{"formula": "VO2", "sg": "Cc", "xc": "r2SCAN+U shifted to the HSE06 gap", "calculated offset of the absorption onset above the band gap [eV]": 0.01, "direct optical absorption onset E_onset at 10 μm⁻¹ [eV]": 2.38, "linear absorption coefficient (direct transitions, 589 nm) [per μm]": 0.00, "ideal solar cell efficiency for a 0.5 μm thick absorber with direct absorption only [%]": 20.0}
{"formula": "YMnInS3", "sg": "Pnma", "xc": "r2SCAN shifted to the HSE06 gap", "calculated offset of the absorption onset above the band gap [eV]": 0.06, "direct optical absorption onset E_onset at 10 μm⁻¹ [eV]": 2.04, "linear absorption coefficient (direct transitions, 589 nm) [per μm]": 12, "ideal solar cell efficiency for a 0.5 μm thick absorber with direct absorption only [%]": 25.1}
{"formula": "K4Au3I", "sg": "R-3m", "xc": "r2SCAN shifted to the HSE06 gap", "calculated offset of the absorption onset above the band gap [eV]": 1.25, "direct optical absorption onset E_onset at 10 μm⁻¹ [eV]": 2.80, "linear absorption coefficient (direct transitions, 589 nm) [per μm]": 0.00, "ideal solar cell efficiency for a 0.5 μm thick absorber with direct absorption only [%]": 5.4}
{"formula": "C10H18P2Pb", "sg": "C2/c", "xc": "r2SCAN+rVV10 shifted to the HSE06 gap", "calculated offset of the absorption onset above the band gap [eV]": 0.58, "direct optical absorption onset E_onset at 10 μm⁻¹ [eV]": 3.35, "linear absorption coefficient (direct transitions, 589 nm) [per μm]": 0.00, "ideal solar cell efficiency for a 0.5 μm thick absorber with direct absorption only [%]": 4.2}
{"formula": "Ba3CrZr2O9", "sg": "C2/m", "xc": "r2SCAN+U shifted to the HSE06 gap", "calculated offset of the absorption onset above the band gap [eV]": 0.64, "direct optical absorption onset E_onset at 10 μm⁻¹ [eV]": 3.61, "linear absorption coefficient (direct transitions, 589 nm) [per μm]": 0.00, "ideal solar cell efficiency for a 0.5 μm thick absorber with direct absorption only [%]": 6.0}
{"formula": "Ba2SrThSe7", "sg": "Imm2", "xc": "r2SCAN+rVV10 shifted to the HSE06 gap", "calculated offset of the absorption onset above the band gap [eV]": 0.68, "direct optical absorption onset E_onset at 10 μm⁻¹ [eV]": 2.93, "linear absorption coefficient (direct transitions, 589 nm) [per μm]": 0.46, "ideal solar cell efficiency for a 0.5 μm thick absorber with direct absorption only [%]": 13.1}
{"formula": "Sr2HgSbP", "sg": "Cmc21", "xc": "r2SCAN shifted to the HSE06 gap+SOC", "calculated offset of the absorption onset above the band gap [eV]": 0.14, "direct optical absorption onset E_onset at 10 μm⁻¹ [eV]": 1.85, "linear absorption coefficient (direct transitions, 589 nm) [per μm]": 13, "ideal solar cell efficiency for a 0.5 μm thick absorber with direct absorption only [%]": 13.3}
{"formula": "Dy3NTe3", "sg": "P21/c", "xc": "r2SCAN+rVV10 shifted to the HSE06 gap", "remark": "4f levels left out", "calculated offset of the absorption onset above the band gap [eV]": 0.38, "direct optical absorption onset E_onset at 10 μm⁻¹ [eV]": 2.44, "linear absorption coefficient (direct transitions, 589 nm) [per μm]": 1.2, "ideal solar cell efficiency for a 0.5 μm thick absorber with direct absorption only [%]": 17.7}
{"formula": "Zr2CoRhAs2", "sg": "Pm", "xc": "r2SCAN shifted to the HSE06 gap", "calculated offset of the absorption onset above the band gap [eV]": 0.60, "direct optical absorption onset E_onset at 10 μm⁻¹ [eV]": 2.32, "linear absorption coefficient (direct transitions, 589 nm) [per μm]": 3.7, "ideal solar cell efficiency for a 0.5 μm thick absorber with direct absorption only [%]": 15.4}
{"formula": "Li3PaV2S6", "sg": "C2/m", "xc": "r2SCAN shifted to the HSE06 gap", "calculated offset of the absorption onset above the band gap [eV]": 0.04, "direct optical absorption onset E_onset at 10 μm⁻¹ [eV]": 2.52, "linear absorption coefficient (direct transitions, 589 nm) [per μm]": 0.00, "ideal solar cell efficiency for a 0.5 μm thick absorber with direct absorption only [%]": 12.0}
{"formula": "ZnV2O4", "sg": "P1", "xc": "r2SCAN+U shifted to the HSE06 gap", "calculated offset of the absorption onset above the band gap [eV]": 0.15, "direct optical absorption onset E_onset at 10 μm⁻¹ [eV]": 3.01, "linear absorption coefficient (direct transitions, 589 nm) [per μm]": 0.00, "ideal solar cell efficiency for a 0.5 μm thick absorber with direct absorption only [%]": 8.9}
{"formula": "Li2AuNpO6", "sg": "C2/m", "xc": "r2SCAN shifted to the HSE06 gap", "calculated offset of the absorption onset above the band gap [eV]": 0.26, "direct optical absorption onset E_onset at 10 μm⁻¹ [eV]": 3.43, "linear absorption coefficient (direct transitions, 589 nm) [per μm]": 0.00, "ideal solar cell efficiency for a 0.5 μm thick absorber with direct absorption only [%]": 14.6}